| Compound | Method | Remark | Minimum energy thermochemically required for the reaction at 0 K [eV] |
|---|---|---|---|
| gas-phase dissociative ionization e⁻ + Cr(CO)4(SMe2) → Cr(CO)4 + Me2S⁺ + 2 e⁻ | r²SCAN-D4//ωB97X-D3(BJ) | not checked against measurements | 10.00 |
| Cr(CO)4⁺ + C2H4 + 2e⁻ channel in electron ionization of gas-phase Cr(C2H4)(CO)4 | PBE0-D3(BJ)//ωB97X-D3(BJ) | not checked against measurements; a ground state's spin is unsure | 8.37 |
| the gas-phase ion-pair formation e⁻ + LaH(OiPr)2 → La(OiPr)2⁺ + H⁻ + e⁻ | ωB97M-V//ωB97X-D3(BJ) | not checked against measurements | 6.75 |
| the gas-phase dissociative ionization e⁻ + HfCl2(OMe)2 → HfCl2(OMe)⁺ + OCH3 + 2 e⁻ | CCSD(T)//ωB97X-D3(BJ) | not checked against measurements | 12.48 |
| the gas-phase ion-pair formation e⁻ + LaPhCl2 → LaCl2⁺ + Ph⁻ + e⁻ | ωB97M-V//ωB97X-D3(BJ) | not checked against measurements | 8.21 |
| gas-phase dissociative ionization e⁻ + SeMe(NiPr2) → Se(NiPr2) + CH3⁺ + 2 e⁻ | r²SCAN-D4//ωB97X-D3(BJ) | not checked against measurements | 12.01 |
| gas-phase dissociative ionization e⁻ + IrCp(PH3) → IrCp + PH3⁺ + 2 e⁻ | CCSD(T)//ωB97X-D3(BJ) | not checked against measurements | 12.22 |
| gas-phase dissociative electron attachment e⁻ + GaBr3(OMe2) → GaBr2(OMe2)⁻ (as loosely held pieces) + Br | CCSD(T)//ωB97X-D3(BJ) | not checked against measurements | 1.17 |
| gas-phase dissociative ionization e⁻ + Nb(NtBu)(OH) → Nb(OH) + NtBu⁺ (rearranged) + 2 e⁻ | CCSD(T)//ωB97X-D3(BJ) | not checked against measurements; a ground state's spin is unsure | 11.79 |
| gas-phase dissociative ionization e⁻ + Y(iPr)Cl2 → Y(iPr)Cl⁺ + Cl + 2 e⁻ | ωB97M-V//ωB97X-D3(BJ) | not checked against measurements | 10.99 |
| gas-phase dissociative electron attachment e⁻ + Ta(CH2SiMe3)Cl4 → TaCl4⁻ + CH2SiMe3 | r²SCAN-D4//ωB97X-D3(BJ) | not checked against measurements; a ground state's spin is unsure | 0.80 |
| the gas-phase dissociative ionization e⁻ + CrCp(CO)(NO) → CrCp(CO) + NO⁺ + 2 e⁻ | B2GP-PLYP-D3(BJ)//ωB97X-D3(BJ) | not checked against measurements | 10.77 |